First-principles data

bilayer of a-Al2O3 on top of a-InGaZnO4, O atom (bonded to 3 Al at 1.77 to 1.83 Å; 2.3 Å from the defect's centre; 4.7 Å into the amorphous Al2O3 from the interface) at an O vacancy (charge 0; 4.3 Å into the amorphous Al2O3 from the interface) in a stack | HSE06 ΔSCF (remark: atoms' shifts narrowly missed their lab check; one small model of the interface) | core-level O 1s binding-energy shift (relative to the mean line inside the amorphous Al2O3 without the defect) -1.04 eV
tantalum disilicide (TaSi2) (space group P6_222), vacancy-assisted Pd migration, Si-site substitutional–vacancy pair, vacancy also on the Si site | optB86b-vdW on r²SCAN geometries (remark: not checked against measurements; activation energies built on it missed their lab check) | migration barrier (along [001]) 0.66 eV | upper bound on the migration barrier (in all three dimensions) 1.08 eV | top of the highest hop in which the guest moves (above the lowest guest-vacancy pair) 0.66 eV
chd adsorbed on Ir(111) precovered with 1.9 hfac per nm², 1.61 nm² cell, chd: 1,3-cyclohexadiene, hfac: hexafluoroacetylacetonate | rev-vdW-DF2 (remark: this method missed its lab check on clean surfaces; the clean surface's cell may differ in width) | change in adsorption energy from the clean surface (positive if weaker) 0.03 eV
shorted capacitor of polar (Pca21) Hf0.5Zr0.5O2 (001) on Ti-ended TiN(111) and under Au(111), 8 cation planes thick, ordered alloy, rock-salt TiN and fcc Au strained to fit the film, abrupt single-domain model, polarization counted from cubic fluorite | RPBE on r²SCAN+rVV10 geometries (remark: not checked against measurements; an electrode reconstructed) | difference between the polarities in the two interfaces' mean electron barrier (polarized up minus down) 0.93 eV | energy difference between the polarities (polarized up minus down) -1.01 J/m²